DFT results

formula  system  functional  remark  Bader charge of the attacked Hf [e]  Bader charge of the leaving O [e]  Bader charge of the molecule's O [e]  Bader charge of the transferred H [e]
vitreous HfO₂  reaction Hf-O + CH3OH → Hf-OCH3 + H-O of one molecule with one Hf-O bond, post-reaction structure for one scissile bond (1.92 Å, chosen for a low TS), attacked Hf center bound to 7 O, leaving-group O to 2 Hf at 113° to the scissile bond  r²SCAN+rVV10  a learned potential made the glass; other bonds change too; the molecule falls apart with no barrier; the attacked bond doesn't fully break  2.65  -1.28  -1.24  0.62